Computed values

1. chlorine-terminated Si(001)-2×1 surface, reaction PH3(g) + Cl* → PH2* + HCl(g) (exchange with a surface group; the two bonds swap partners) at a surface Si atom, in-plane supercell area 2.36 nm²: transition-state theory on ωB97M-V//r2SCAN+rVV10 (remark: not checked against measurements) base-10 logarithm of the per-site rate (s⁻¹, per free site) of barrier crossing from the gas at 1 Torr and 400 °C -5.3, base-10 logarithm of the per-site rate (s⁻¹, per free site) of barrier crossing from the gas at 1 Torr and 600 °C -3.5, base-10 logarithm of the per-site rate (s⁻¹, per free site) of barrier crossing from the gas at 1 Torr and 800 °C -2.3, base-10 logarithm of the per-site rate (s⁻¹, per free site) of barrier crossing from the gas at 1 Torr and 1000 °C -1.5
2. Si0.5Ge0.5(100)(2×1) with one F per dimer atom, etch step F2(g) → F (on a further Si) + F (on its neighbour Ge and a further Si), with the surface's Ge-Si parted (the first reaction of F2 near the Ge-Ge back bond of (*Ge)2GeF2; once the site has reacted with 1 F2), 1.22 nm² slab cell: transition-state theory on RPBE//r2SCAN+rVV10 (remark: r2SCAN+rVV10 missed its lab check on barriers; another bond may react more easily; one random arrangement of the alloy; the saddle may be that of another motion) log10 of the rate per empty site in s⁻¹ for gas-phase reactant at 1 Torr crossing the barrier at 25 °C -1.9, log10 of the rate per empty site in s⁻¹ for gas-phase reactant at 1 Torr crossing the barrier at 250 °C 0.4, log10 of the rate per empty site in s⁻¹ for gas-phase reactant at 1 Torr crossing the barrier at 600 °C 1.8
3. clean Si(001)-2×1, reaction Si2H6(g) → Si2H5* + H* (dissociative adsorption; Si2H5 goes to the C atom and H to the Si atom) at the two atoms of one dimer (bare Si and bare C), 2.36 nm² cell: transition-state theory on rev-vdW-DF2//r2SCAN+rVV10 (remark: r2SCAN+rVV10 missed its lab check on barriers) base-10 logarithm of the per-site rate (s⁻¹, per free site) of barrier crossing from the gas at 1 Torr and 400 °C 3.5, base-10 logarithm of the per-site rate (s⁻¹, per free site) of barrier crossing from the gas at 1 Torr and 600 °C 3.1, base-10 logarithm of the per-site rate (s⁻¹, per free site) of barrier crossing from the gas at 1 Torr and 800 °C 3.0, base-10 logarithm of the per-site rate (s⁻¹, per free site) of barrier crossing from the gas at 1 Torr and 1000 °C 2.9, log10 of the surface reaction rate constant in s⁻¹, starting from the adsorbed state, at 400 °C 11.4, log10 of the surface reaction rate constant in s⁻¹, starting from the adsorbed state, at 600 °C 11.5
4. α-cristobalite SiO2(101) with 4.9 Q3 silanols per nm², etch step (*O)SiF3 + HCl(g) → *OH + SiClF3(g) (HCl breaking the last Si-O back bond; once the site has reacted with 2 HF), 1.63 nm² slab cell: transition-state theory on rev-vdW-DF2//r2SCAN+rVV10 (remark: r2SCAN+rVV10 missed its lab check on barriers) log10 of the rate per empty site in s⁻¹ for gas-phase reactant at 1 Torr crossing the barrier at 25 °C -13.5, log10 of the rate per empty site in s⁻¹ for gas-phase reactant at 1 Torr crossing the barrier at 250 °C -6.9, log10 of the rate per empty site in s⁻¹ for gas-phase reactant at 1 Torr crossing the barrier at 600 °C -3.3, log10 of the surface reaction rate constant in s⁻¹ at 25 °C, from the adsorbed state -10.8, log10 of the surface reaction rate constant in s⁻¹ at 250 °C, from the adsorbed state -1.2, log10 of the surface reaction rate constant in s⁻¹ at 600 °C, from the adsorbed state 3.9